First-principles data

- Zn4BeS5 (I-4m2, #119), Al_Zn defect, 4e site (0, 0, 0.2): DD-RSH-CAM transition level above valence band (+1/-1) 4.23 eV, transition level below conduction band (+1/-1) 0.24 eV
- Na2MgSi5O12 clinopyroxene, v_O defect, 4g (0.32, 0.02, 0.62): r²SCAN with HSE06 band edges transition level above valence band (+2/0) 3.75 eV, transition level below conduction band (+2/0) 3.26 eV, transition level above valence band (0/-1) 6.17 eV, transition level below conduction band (0/-1) 0.83 eV, transition level above valence band (-1/-2) 6.61 eV, transition level below conduction band (-1/-2) 0.39 eV
- argyrodite Ag7PS6, Cd_Ag defect, site multiplicity 12, Wyckoff letter b, coordinates 0.02, 0.35, 0.32: r²SCAN with HSE06 band edges (remark: further charges may be stable) transition level above valence band (+1/-1) 1.87 eV, transition level below conduction band (+1/-1) 0.10 eV
- Li3SmSb2 (P-3m1, #164), Sb_i defect: r²SCAN with HSE06 band edges (remark: further charges may be stable; 4f levels left out) transition level above valence band (0/-1) 0.00 eV, transition level below conduction band (0/-1) 0.07 eV
- BaZn(BO3)F (P-6), Zn vacancy: r²SCAN with HSE06 band edges transition level above valence band (-1/-2) 2.53 eV, transition level below conduction band (-1/-2) 2.94 eV
- SrSiN2 (P21/c, #14), O_N defect, 4e site (0.29, 0.09, 0.92): HSE06 hybrid DFT transition level above valence band (+1/-1) 3.07 eV, transition level below conduction band (+1/-1) 1.00 eV
- ordered BeSn0.5Si0.5As2 (I-4, #82), Al_Be defect, Wyckoff position 2c at (0, 0.5, 0.25): r²SCAN with HSE06 band edges transition level above valence band (+1/0) 1.29 eV, transition level below conduction band (+1/0) 0.03 eV
- monoclinic Ga2O3, C_O-Li_i: PBE0 (remark: the host may rearrange around C_O–Li_i(+3)) transition level above valence band (+3/+1) 2.31 eV
- CaCN2 (R-3m, #166), O_N defect: r²SCAN with HSE06 band edges (remark: further charges may be stable) transition level above valence band (+1/0) 2.96 eV, transition level below conduction band (+1/0) 1.86 eV, transition level above valence band (0/-1) 2.98 eV, transition level below conduction band (0/-1) 1.84 eV
- Ca2ZrO4 (Pbam), Al on Zr's site: HSE06 hybrid DFT transition level above valence band (+1/-1) 1.03 eV, transition level below conduction band (+1/-1) 4.44 eV
- 4H-SiC (P63mc), Ge on Si's site next to Sc on Si's site: HSE06 hybrid DFT transition level above valence band (0/-1) 0.48 eV, transition level below conduction band (0/-1) 2.66 eV
- MgGa2GeN4 (I-42m, #121), Al_Ge defect: r²SCAN with HSE06 band edges (remark: further charges may be stable) transition level above valence band (0/-1) 0.77 eV, transition level below conduction band (0/-1) 2.66 eV
- LuNbO4 (P2/c, #13), W_Nb defect: r²SCAN with HSE06 band edges (remark: further charges may be stable) transition level above valence band (+1/0) 3.72 eV, transition level below conduction band (+1/0) 1.25 eV
- Al2Sn(BO3)2F2 (I41/amd, #141), N_O defect, Wyckoff position 16h (0, 0.01, 0.88): HSE06 hybrid DFT (remark: further charges may be stable) transition level above valence band (0/-1) 1.15 eV, transition level below conduction band (0/-1) 4.18 eV
- AgInSeS (Cc, #9), N_Se defect: HSE06 hybrid DFT transition level above valence band (0/-1) 0.36 eV, transition level below conduction band (0/-1) 0.86 eV
- AgIn5Se8 (P-42m, #111), Se_i defect: HSE06 hybrid DFT (remark: further charges may be stable) transition level above valence band (+2/0) 0.39 eV, transition level below conduction band (+2/0) 0.79 eV